a two-atom system of uncharged Kr and La in free space (lowest-energy state found, separate α and β spatial orbitals) was studied in scalar-relativistic LDA (remark: unlike r2SCAN's), where its net number of unpaired electrons at 1.2 Å equals 1, its net number of unpaired electrons at 1.6 Å equals 1, its net number of unpaired electrons at 3 Å equals 1, its net number of unpaired electrons at 3.25 Å equals 1 and its net number of unpaired electrons at 3.5 Å equals 1.
one F atom replacing one O atom in amorphous Ga-Zn oxide (Ga:Zn atomic ratio 5:1) (O site originally coordinated by three Ga at 1.87, 1.93 and 1.95 Å, Fermi level at the CBM, relative to ½F2 and ½O2) was studied in hybrid DFT (HSE06) (remark: a learned potential made the glass; not checked against measurements; one site in one model; includes a lasting rearrangement of the glass), where its E_f (q = +1) equals -0.07 eV.
Within r2SCAN+rVV10, Sc-doped polar orthorhombic ZrO2 (Pca2₁) with Sc on 6.25% of cation sites and charge-compensating vacancies on 1.56% of O sites ((111) film, +1% biaxial strain, Zr30Sc2O63 SQS cell, homogeneous polarization switching via Pbcm with O crossing the cation planes) is found to have a mean displacement of the anion sublattice relative to the cation sublattice of 0.734 Å and an anion effective charge Z_eff averaged over its displacement of -2.01 e.
the gas-phase dissociative electron attachment e⁻ + YMe2(OH) → YMe2 + OH⁻ was studied in PBE0-D3(BJ)//ωB97X-D3(BJ) (remark: not checked against measurements), where its thermodynamic threshold energy at 0 K equals 3.64 eV.
The point defect V_As in zincblende boron arsenide (ground-state configuration in each charge state) was studied in hybrid DFT (HSE06) (remark: the same atoms are lower as another defect; the spin is unsure; not checked against measurements), where its E(0/−1) - E_VBM equals 1.11 eV, its d(ET − EV)/dp, 0/-1 level equals -1 meV/GPa and its pressure coefficient of the (0/-1) transition level relative to the conduction band, as depth below the CBM equals -6 meV/GPa.
S substituting for Si at the metastable form of the coincidence interface of Si-terminated NiSi2(111) with O-terminated α-quartz SiO2(0001) (0.88 nm² of interface per solute atom, surface cell ratio 7:4, relative rotation 19.1°, residual SiO2 strain 2.4% / 2.4%) was studied in DFT (PBEsol) (remark: the same calculation in r2SCAN missed its lab check; an idealized interface, with no sites tried inside the SiO2; the partner has distorted; the clean interface may be only metastable; the two sides sheared, so it depends on the coverage; the fracture surfaces are metastable; the conductor would break within itself first; the bare oxygen-rich face may have a lower form), where its Rice-Wang embrittlement energy per solute atom, signed negative for embrittlers and positive for cohesion enhancers, solute ending up on the NiSi2 fracture surface equals -1.60 eV.
Within optB88-vdW//r2SCAN+rVV10, the reaction AlEt3 → AlEt2* + Et* (AlEt3 = triethylaluminium) at a full inhibitor layer of (dimethylamino)trimethylsilane (bound by SiMe3(NMe2) → SiC5H14N* + ½ H2; 2.0 per nm²) on clean tungsten (110) surface (1.48 nm² of surface per supercell) (remark: not checked against measurements; the top may be a constrained point on the way into the layer) is found to have an ETS relative to the separated reactants of -0.05 eV and a shift of the transition-state energy by the inhibitor, inhibited less uninhibited surface, each at its best site of 2.11 eV.
Within optB88-vdW//r2SCAN+rVV10, the reaction [C5H13O2Si]* + Ru(tmm)(CO)3 → [C5H13O2Si]Ru(tmm)(CO)2* + CO (Ru(tmm)(CO)3 = tricarbonyl(trimethylenemethane)ruthenium) at a full inhibitor layer of trimethoxy(propyl)silane (bound by Si(nPr)(OMe)3 + H* → SiC5H13O2* + CH4O; 2.8 per nm²) on a-SiO2 with a surface OH coverage of 4.1 per nm² (1.45 nm² of surface per supercell) (remark: not checked against measurements; one patch of a glass that a learned potential made; the separated products may be too high; the slab has a lower form) is found to have an energy of the separated products relative to the separated reactants of 1.12 eV.
one Cd atom on free-standing graphene with a single C vacancy whose 3 rim atoms are replaced by N was studied in HSE06+rVV10 on r2SCAN+rVV10 geometries (remark: the same calculation in r2SCAN+rVV10 missed its lab check), where its −ΔE_ads at the most stable site, relative to the free atom equals 1.30 eV, its energy at the penetration transition state, referenced to the free atom equals 3.47 eV, its energy of the lowest-energy site referenced to the adatom on the pristine sheet equals -1.12 eV and its transition-state energy for passing through the sheet, relative to an adatom on the pristine sheet equals 3.64 eV.
RhBr3⁺ formation from gas-phase RhBr4 (e⁻ + RhBr4 → RhBr3⁺ + Br + 2e⁻) was studied in PBE0-D3(BJ)//ωB97X-D3(BJ) (remark: not checked against measurements; a ground state's spin is unsure), where its thermodynamic threshold energy at 0 K equals 10.99 eV.
Within RPBE//rev-vdW-DF2, the RhCl(PF3)/Rh(211) adsorption system (remark: the same calculation in rev-vdW-DF2 missed its lab check; some starts fell apart, so it may be short-lived) is found to have a formation energy (reference states: Rh(s), HCl(g), HF(g), PH3(g), H2(g)) of -2.85 eV.
An In atom (neighbours O at 2.06, 2.08, 2.10, 2.10 and 2.20 Å; nearest metal Ga at 3.15 Å) in amorphous InGaZnO4 (defect-free, quenched sample 5) was studied in DFT (r2SCAN) (remark: not checked against measurements; a learned potential made the glass), where its initial-state In 1s core-level binding energy shift relative to the In average in the defect-free film equals -0.15 eV.
Within DFT (r2SCAN), a nearest-neighbor V_O–V_O pair in wurtzite beryllium oxide [#186] (ground-state configuration in each charge state) (remark: not checked against measurements) is found to have a min eig(Pij), elastic dipole tensor, q = +2, EF − E_VBM = 0 (positive for expansion) of 0.7 eV, a middle of the three eigenvalues of the elastic dipole P, charge state q = +2, Fermi level pinned at the VBM, P > 0 for expansion of 1.9 eV and a largest principal value of the elastic dipole tensor in charge state +2 with the Fermi level at the VBM (positive for lattice expansion) of 11.9 eV.
tetragonal (P42/nmc) Hf0.5Zr0.5O2 with Al on 6.25% of the cation sites and compensating vacancies on 1.56% of the O sites (stress-free, one quasi-random Hf15Zr15Al2O63 cell) was studied in DFT (r2SCAN) (remark: the same calculation in r2SCAN+rVV10 missed its lab check; the tetragonal cell has distorted in this method), where its total energy relative to the ferroelectric orthorhombic phase (Pca21) equals 13.9 meV per formula unit.
The point defect Pb_In in bixbyite indium oxide [#206] (ground-state configuration in each charge state) was studied in hybrid DFT (HSE06) (remark: not checked against measurements), where its min eig(Pij), elastic dipole tensor, q = +1, EF − E_VBM = 0 (positive for expansion) equals 2.5 eV, its middle of the three eigenvalues of the elastic dipole P, charge state q = +1, Fermi level pinned at the VBM, P > 0 for expansion equals 2.8 eV and its largest principal value of the elastic dipole tensor in charge state +1 with the Fermi level at the VBM (positive for lattice expansion) equals 3.4 eV.
Within r2SCAN on HSE06 geometries, a nearest-neighbor V_Zr–V_O pair in monoclinic HZO [#7] (polar orthorhombic phase, Hf and Zr in alternate (001) planes, charge -1, spin 1/2, on the O site with 1 Hf and 2 Zr at a mean 2.11 Å, about C1 symmetry, nucleus: Hf with 7 O at 2.09 to 2.23 Å, 2.09 Å from the atom with the most spin) (remark: this charge is never the stable one) is found to have a net spin within the atom's Voronoi cell of -0.007 electrons.
Within hybrid DFT (HSE06), a nearest-neighbor V_N–O_N pair in sinoite (disilicon dinitride oxide) (charge -1, spin 1/2, about C1 symmetry, nucleus: Si with 1 O at 1.68 Å, 2 N at 1.76 to 1.80 Å and 1 Si at 2.36 Å, 2.36 Å from the atom with the most spin) (remark: the isotropic part lacks core polarization) is found to have an isotropic part of the ²⁹Si hyperfine tensor of -154 MHz and an anisotropic ²⁹Si hyperfine constant b (A∥ = a + 2b) of -17.6 MHz.
skutterudite LaOs4Sb12 (r2SCAN-optimized geometry) was studied in DFT (PBEsol), where its ρ₀λ product (constant mean free path approximation) equals 34.4 ×10⁻¹⁶ Ω m².
Within LAK on r2SCAN geometries, a Zn atom (bonded to 4 O at 1.91 to 2.02 Å) in amorphous In-Ga-Zn-O (In:Ga:Zn = 1:3:2) (defect-free, melt-quenched sample 4) (remark: such values missed their lab check; a learned potential made the glass) is found to have a zinc-67 quadrupolar coupling C_Q of -22.0 MHz.
Within hybrid DFT (HSE06), the point defect V_Si in zincblende SiGe (ordered alloy, total magnetic moment 3 μB for q = -1 and 2 μB for q = -2) (remark: the spin is unsure; such barriers missed their lab check, and real ones can be far lower) is found to have a height of the crossing point above the initial-state minimum in the configuration coordinate diagram, electron capture at q = -1 of 0.13 eV, a non-radiative electron-capture barrier by Marcus theory, starting from charge state -1 of 0.01 eV and an activation barrier for capture of a hole at charge -2, Marcus model of 0.69 eV.
Within r2SCAN on r2SCAN+rVV10 geometries, a surface Ru atom (bonded to 9 Ru, and to C and Al of the adsorbate; 1.1 Å below the adsorbate-free surface's top heavy atom) beside reacted AlMe3 (split into C2H6Al (on O and Ru) and CH3 (on Ru)) on Ru(0001)-(2×2) with 0.25 ML of O in hcp sites (coverage = 0.99/nm2) (remark: other products may be lower) is found to have a ground-state QTAIM charge of Ru of 0.03 e and a QTAIM charge of Ru in the presence of the core hole, including the hole's charge of -0.24 e.
Cu at the CSL interface of Ru(0001) with two graphene layers (one solute atom per 0.82 nm², matched at 13:16 surface cells, rotated by 13.9°, graphene strained by -1% and -1%) was studied in RPBE+D4 (remark: the same calculation in r2SCAN missed its lab check; an idealized interface, with no sites tried inside the graphene), where its Rice-Wang cohesion enhancement per segregant atom on the graphene fracture face (negative values indicate embrittlement) equals 3.56 eV.
Within DFT (PBEsol), w-GaN:Y with Y at 8.33% of cation sites ((0001) film, equibiaxial strain +2%, one SQS realization (Ga44Y4N48), lowest unconstrained path found for polarization switching in 48 f.u.) (remark: not checked against measurements) is found to have a ferroelectric switching barrier of 86.2 meV per formula unit.
SiH3(NiPr2) adsorbed on the clean Mo(110) surface (molecular adsorption, coverage 0.89 nm⁻²) was studied in r2SCAN+rVV10 (remark: at best metastable, as a reacted form is lower in r2SCAN+rVV10), where its deformation energy of the surface equals 0.18 eV, its adsorbate contribution to the deformation energy equals 2.41 eV, its ΔE_int of the deformed adsorbate and slab equals -5.76 eV and its nonlocal correlation contribution to the adsorption energy (dispersion) equals -0.87 eV.